First-principles data

We ran SevenNet-l3i5 (machine-learned potential) on SrZnGa2Sn (Imm2) and found that its mean atomic volume is 23 Å³/atom.